First-principles data

crystal  space group  theory  volume [Å³/atom]
NaCuF5  C2/c  DFT (r2SCAN)  13.0
Gd2CrSbO7  Imma  r²SCAN+U  12.3
Fr2UTe3  C2/m  r²SCAN+rVV10  45.1
SrBe2AsP  I4mm  DFT (r2SCAN)  17.6
Rb2CuSbCl6  Fm-3m  r²SCAN+rVV10  26.7
Zr6InBi  Amm2  DFT (r2SCAN)  22.8
ZrCuAu2Zn2  P-3m1  DFT (r2SCAN)  16.4
NaMg2(SO3)2(OH)·H2O  P-1  r²SCAN+rVV10  10.8